Computed values

| Formula | Symmetry | System | Theory | Remark | Result |
|---|---|---|---|---|---|
| atomic I adlayer on Al/Rh-terminated RhAl(110) | - | 1.01 nm² surface supercell | rev-vdW-DF2 | not checked against measurements | mean formation energy per adsorbate (1.0 per nm², against I2(g)) -2.01 eV; mean formation energy per adsorbate (2.0 per nm², against I2(g)) -2.01 eV; mean formation energy per adsorbate (3.0 per nm², against I2(g)) -2.03 eV; mean formation energy per adsorbate (4.0 per nm², against I2(g)) -2.06 eV; mean formation energy per adsorbate (4.9 per nm², against I2(g)) -1.85 eV; mean formation energy per adsorbate (5.9 per nm², against I2(g)) -1.73 eV |
| elemental silicon | - | $\mathrm{Si_{i}}$–$\mathrm{Ge_{Si}}$ pair, charge +1, spin 1/2, about Cs symmetry, nucleus: Si with 4 Si at 2.35 to 2.37 Å, 4.47 Å from the atom with the most spin | DD-PBE0 on HSE06 geometries | this charge is never the stable one; the isotropic part lacks core polarization | isotropic ²⁹Si hyperfine coupling a -59.4 MHz; axial ²⁹Si hyperfine coupling b (A∥ = a + 2b) -2.01 MHz |
| cubic Laves phase YAl$_2$ | - | - | r2SCAN meta-GGA | not checked against measurements | share of the Fermi surface area (open sheets) 52 %; share of the Fermi surface area (closed electron pockets) 36 %; share of the Fermi surface area (closed hole pockets) 11 % |
| Cu(111) (clean surface) | - | reaction [C6H5S]* + RuO4 → [C6H5S]ORuO3* at a full inhibitor layer of benzenethiol (bound by PhSH → C6H5S* + ½ H2; 5.4 per nm²), less one molecule per cell,, surface cell area 1.48 nm², p = 10 Pa | transition-state theory on r²SCAN+rVV10 | not checked against measurements; from a constrained structure, not a true saddle; the adsorbed precursor is ionized, so this holds only at about one per cell; the rate leaves out the wait in a deeper state, so may be far too fast; the top may be a constrained point on the way into the layer; with estimated vibrations | log10 of the net rate per site in s⁻¹, ignoring competing reactions (150 °C) 2.2; log10 of the net rate per site in s⁻¹, ignoring competing reactions (250 °C) 1.9; log10 of the net rate per site in s⁻¹, ignoring competing reactions (350 °C) 1.7 |
| 3C-carborundum | #216 | $\mathrm{Sc_{Si}}$ defect | HSE06 hybrid DFT | not checked against measurements | zero phonon line (electron capture at charge 0) 1.68 eV; relaxation energy (electron capture at charge 0) 0.50 eV; mean phonon energy (electron capture at charge 0) 77 meV; lower bound on the Huang Rhys factor (electron capture at charge 0) 6.5; classical barrier to nonradiative capture (electron capture at charge 0) 0.68 eV; emission peak if radiative (electron capture at charge 0) 1.17 eV |
| amorphous In-Ga oxide (In:Ga = 1:2) | - | Ga atom (bonded to 5 O at 1.88 to 2.11 Å), defect-free, quenched sample 2 | HSE06 on r²SCAN geometries | such values missed their lab check; a learned potential made the glass | quadrupole coupling C_Q of ⁷¹Ga 21.2 MHz |
| wurtzite CoO(0001) with 5.7 bridging OH per nm² (a model of cobalt's native oxide) | - | H2 adsorbed on a full inhibitor layer of acetic acid (bound by AcOH + OH* → C2H3O2* + H2O; 5.7 per nm²), 1.40 nm² cell | r²SCAN+rVV10 | - | shortest distance from the molecule's H to the surface's H 2.44 Å; net Bader charge of the adsorbed molecule 0.00 e |
| hydroxylated (0001) surface of wurtzite-type ZnO, bearing 5.6 bridging OH groups per square nanometre | - | reaction O-H* + SiH(NMe2)3 → O-SiH(NMe2)2* + HNMe2 (first ligand exchange), surface cell area 1.08 nm² | HSE06-D3(BJ)//r²SCAN+rVV10 | not checked against measurements; the polar slab has an unscreened field | adsorption energy before reaction (negative if bound) -1.36 eV; reaction energy (from the separated reactants to the separated products) -0.12 eV; reaction energy (from the separated reactants to the separated products, at the best site found) -1.45 eV; reaction energy (from the separated reactants to the adsorbed products, before desorption) -0.81 eV; desorption energy of the gaseous product 0.69 eV |